## In3GaSe4 in P3m1, -2.4% uniaxial strain along [1-100]
PET-OMat-S+D3(BJ) (machine-learned potential) results
mean atomic volume: 27.9 Å3/atom

## WC-type NbN in P-6m2
GGA-PBEsol results
lowest optical phonon frequency at Γ (imaginary shown as negative): 525.9 cm⁻¹

## NbTa4HfC6 in P3m1, no. 156, uniaxially strained by +2.4% along [11-20]
GGA-PBE results
calculated electronic band gap: 0.00 eV

## ordered TiSi0.5Ge0.5 in Pmmm, no. 47, ε_biax = +2% in the (001) plane
PET-OMat-S (machine-learned potential) results
strain energy per atom: 8.688 meV/atom
average in-plane normal stress (+ tensile, − compressive): 3.940 GPa

## Al2YLaO6 in I-42m, no. 121, (001) in-plane biaxial strain of -3%, no out-of-plane cell relaxation
HSE06@PBE results
calculated electronic band gap: 5.31 eV

## Hf2ZrS6 in P-3m1, -1.5% biaxial strain in the (0001) plane
PBE+D3(BJ) results
calculated electronic band gap: 0.66 eV

## TaHfS3Te in P3m1, at 0.5 GPa
r2SCAN+D3(BJ) results
density of states within about 0.2 eV of the Fermi energy: 0.499 states/eV per atom

## RhCo in P-3m1, +1% uniaxial strain along [11-20]
PW91 results
density of states within about 0.4 eV of the Fermi energy: 1.300 states/eV per atom
maximum atom-resolved spin moment: 1.734 μ_B

## rock-salt indium(II) selenide in Fm-3m, no. 225
SevenNet-l3i5 (machine-learned potential) results
bulk modulus B: 47 GPa
expt.: bulk modulus = 51.2 GPa (rock-salt, high-pressure phase, equation of state extrapolated to zero pressure, powder XRD)

## HgZnSTe in R3m
Stillinger-Weber (force field) results
lowest optical phonon frequency at Γ (imaginary shown as negative): 66.00 cm⁻¹

## ordered PtSSe0.5Te0.5 in C2/m, no. 12, uniaxially strained by +0.5% along [010]
rev-vdW-DF2 results
density of states within about 0.4 eV of the Fermi energy: 0.279 states/eV per atom
strain energy per atom: 0.189 meV/atom
uniaxial normal stress (compression negative): 0.586 GPa

## β-quartz germanium(IV) oxide in P6_222, no. 180, pressure: 3 GPa
DFT-LDA results
calculated minimum direct energy gap: 3.295 eV
expt.: GeO2 (rutile, P42/mnm) at ambient pressure: band gap = 4.6 eV

## barium dibromide in Fm-3m, no. 225, fixed BaCl2 cell
GGA-PBE results
bulk modulus B: 47 GPa
expt.: unstrained BaBr2 (Pnma): bulk modulus = 38.6 GPa

## niobium(IV) oxide in I4_1/amd, no. 141, uniaxially strained by -1.5% along [001]
GGA-PBEsol results
average lateral strain: 0.102 %

## ordered InGa0.5Al0.5O3 in P-6m2, no. 187, (0001) in-plane biaxial strain of +3.6%, no out-of-plane cell relaxation
GGA-PBEsol results
remark: without LO-TO splitting
highest phonon wavenumber at q = 0 (without LO–TO splitting): 673 cm⁻¹

## PtNiSi2 in Pmc21, at 10 GPa
r²SCAN results
lowest optical phonon frequency at Γ (imaginary shown as negative): 86.55 cm⁻¹